## rhombohedral ZnPbTe<sub>2</sub> [R3m], 2D slab, 2 layers
rVV10 results
remark: doubtful
ionization potential: 5.38 eV

## monoclinic Al<sub>2</sub>In<sub>3</sub>N<sub>3</sub>P<sub>2</sub>(010) surface [Cm], 3.6 Å film
optB88-vdW results
ionization potential: 5.55 eV

## PtPdGe2 [Pmn21]
PET-OMAD-S (machine-learned potential) results
formation energy: -0.52 eV/atom

## Be2Zn3SSe4 [I-4m2], (100) surface, 5.7 Å film
HISS results
ionization potential: 6.45 eV

## tetragonal Co<sub>3</sub>Ir<sub>2</sub> [I4/mmm]
PBEsol results
lowest zone-center optical phonon frequency (negative if imaginary): 122.4 cm-1

## orthorhombic ZrAgScSe<sub>4</sub> [Imma], neutral vacant Zr site (VZr), 28-atom cell
AM05 results
theoretical widest DOS gap near the Fermi level E<sub>F</sub>: 0.219 eV
theoretical energy separation between the highest filled and lowest empty states: 0.000 eV

## tetragonal AgPt<sub>8</sub> [I4/mmm]
PBEsol results
DOS within ~0.2 eV of E<sub>F</sub>: 1.162 states/eV per atom
C<sub>11</sub>: 262.5 GPa
C<sub>12</sub>: 271.6 GPa
C<sub>13</sub>: 194.6 GPa
C<sub>33</sub>: 483.1 GPa
C<sub>44</sub>: 102.3 GPa

## monoclinic ordered K<sub>2</sub>Na<sub>0.5</sub>Li<sub>0.5</sub>BP<sub>2</sub> [Cm]
SOGGA results
V/N: 24.9 A^3/atom

## rhombohedral InAu<sub>3</sub>Mg<sub>4</sub> [R-3m], Mn-on-Mg substitution (MnMg) (next to 5 Au, 3 In and 6 Mg), 6.25% Mn
PBEsol results
DOS within ~0.4 eV of E<sub>F</sub>: 0.311 states/eV per atom
spin polarization around the Fermi energy: -11.51 %
net spin magnetization integrated over the cell: 3.449 Bohr magnetons
maximum local spin moment: 3.648 Bohr magnetons

## tetragonal Al<sub>5</sub>CoRu<sub>4</sub>(110) surface [P4/mmm], 8.3 Å film
r²SCAN results
vacuum work function: 4.80 eV

## monoclinic ZrS<sub>2</sub>(100) surface [P2<sub>1</sub>/m], 4.8 Å film
EV93 results
theoretical energy gap: 1.21 eV
observed: bulk ZrS2 (1T, P-3m1): band gap = 1.68 eV

## hexagonal Hf₄ZnSnN₂ [P-6m2]
BLYP results
DOS within ~0.4 eV of E<sub>F</sub>: 0.361 states/eV per atom

## tetragonal AuV<sub>8</sub>(110) surface [I4/mmm], 6.3 Å film
PBEsol results
vacuum work function: 4.75 eV

## HfPd [Cmcm], Ag substituting for Pd, 1 in 12
r²SCAN results
unit-cell parameter a: 3.297 Å
cell parameter along the b axis: 10.34 Å
lattice parameter c: 4.364 Å
average bond length at the dopant site (9 nearest neighbors): 2.868 Å
change in cell volume per atom: 0.560 %

## tetragonal InPd<sub>2</sub>BaGe [P4/nmm]
r2SCAN+D3(BJ)-ATM results
DOS within ~0.2 eV of E<sub>F</sub>: 0.594 states/eV per atom

## cubic GaAgScLa(110) surface [F-43m], 5.1 Å film
r²SCAN results
average nearest-neighbor distance: 2.874 Å
z<sub>max</sub> − z<sub>min</sub> of the slab's atomic positions: 3.587 Å
minimum nearest-neighbour distance: 2.765 Å

## hexagonal Ga<sub>2</sub>S<sub>3</sub> [P6<sub>1</sub>], As-on-Ga substitution (AsGa) (site 1 of 2), 1 in 12
PET-OMat-S (machine-learned potential) results
energy of substitution: 2.12 eV

## rhombohedral ZnGeSn<sub>2</sub>O<sub>6</sub> [R3], Al-on-Zn substitution (AlZn), 1 in 4
HSE06 results
theoretical energy separation between the highest filled and lowest empty states: 0.000 eV

## orthorhombic PtSi [Pnma]
r2SCAN+rVV10 results
DOS within ~0.4 eV of E<sub>F</sub>: 0.237 states/eV per atom

## Zn3Se2Te [F222]
PET-MAD-S 1.6 (machine-learned potential) results
C<sub>44</sub>: 37.73 GPa
Poisson's ratio (Hill): 0.281
isotropic aggregate V<sub>P</sub>: 4.137 km/s
polycrystalline transverse sound velocity: 2.284 km/s
elastic-constant Debye temperature T<sub>D</sub>: 260.6 K

## MgHfCuZn [F-43m], neutral Zn-on-Mg antisite, 32-atom cell
r²SCAN results
mean outward displacement of first-shell atoms from the defect site: -0.034 Å
maximum host-atom displacement: 0.035 Å

## Heusler Ni<sub>2</sub>LiGe [Fm-3m], Mn-on-Ni substitution (MnNi), 1 in 16
r2SCAN+rVV10 results
DOS within ~0.4 eV of E<sub>F</sub>: 0.515 states/eV per atom
spin polarization around the Fermi energy: -8.47 %
net spin magnetization integrated over the cell: 5.965 Bohr magnetons
maximum local spin moment: 3.676 Bohr magnetons

## tetragonal Cu<sub>4</sub>Zr<sub>3</sub>Sc(110) surface [P4/mmm], 6.8 Å film
r²SCAN results
γ<sub>surf</sub>: 1.62 J/m^2

## chalcopyrite ZnGeSb2 [I-42d]
r²SCAN results
C<sub>44</sub>: 41.90 GPa
highest zone-center phonon frequency of the computed cell: 229.1 cm-1
Poisson's ratio (Hill): 0.246
isotropic aggregate V<sub>P</sub>: 4.161 km/s
polycrystalline transverse sound velocity: 2.416 km/s
elastic-constant Debye temperature T<sub>D</sub>: 262.1 K